a fit to the RPA's screening (on r2SCAN's bands) gives ordered Mg0.75Hg0.25Te in I-42m, tetragonal an inverse range of the screening of 1.10 Å⁻¹.
a fit to the RPA's screening (on r2SCAN's bands) gives Li2BeSiO4 in Pc an inverse range of the screening of 1.46 Å⁻¹.
a fit to the RPA's screening (on r2SCAN's bands) gives K2GeTe3O12 in R-3m, rhombohedral an inverse range of the screening of 1.37 Å⁻¹.
a fit to the RPA's screening (on r2SCAN's bands) predicts that Na4AlHfSi2O8(PO4) in Cc, monoclinic has an inverse range of the screening of 1.36 Å⁻¹.
a fit to the RPA's screening (on r2SCAN's bands) predicts that Sc2GeTe4 in Fd-3m, cubic has an inverse range of the screening of 1.14 Å⁻¹.
a fit to the RPA's screening (on r2SCAN's bands) gives CaZn2Se3 in Cc, monoclinic an inverse range of the screening of 1.19 Å⁻¹.
a fit to the RPA's screening (on r2SCAN's bands) gives LaGeBO5 (lanthanum borogermanate) in P31, trigonal an inverse range of the screening of 1.42 Å⁻¹.
a fit to the RPA's screening (on r2SCAN's bands) gives Cu6TaNbSe8 in F-43m, cubic an inverse range of the screening of 1.25 Å⁻¹.
a fit to the RPA's screening (on r2SCAN's bands) predicts that Sr3Ga3Ge2NbO14 in P321 has an inverse range of the screening of 1.39 Å⁻¹.
a fit to the RPA's screening (on r2SCAN's bands) predicts that KNb3O8 (potassium triniobate) in P21/m, monoclinic has an inverse range of the screening of 1.34 Å⁻¹.
a fit to the RPA's screening (on r2SCAN's bands) predicts that ordered Cd0.5Zn0.5Se in P-4m2, tetragonal has an inverse range of the screening of 1.20 Å⁻¹.
a fit to the RPA's screening (on r2SCAN's bands) predicts that ZnRh2O4 (zinc rhodium oxide) in Fd-3m, cubic has an inverse range of the screening of 1.45 Å⁻¹.
a fit to the RPA's screening (on r2SCAN's bands) gives La2MgO2Se2 in P-4m2, tetragonal an inverse range of the screening of 1.27 Å⁻¹.
a fit to the RPA's screening (on r2SCAN's bands) predicts that Zn2SnSiP4 in I-4 has an inverse range of the screening of 1.24 Å⁻¹.
a fit to the RPA's screening (on r2SCAN's bands) gives SbAsO4 in P21/m, monoclinic an inverse range of the screening of 1.31 Å⁻¹.
a fit to the RPA's screening (on r2SCAN's bands) gives ordered Mg0.25Cd0.75Se in P-43m, cubic an inverse range of the screening of 1.17 Å⁻¹.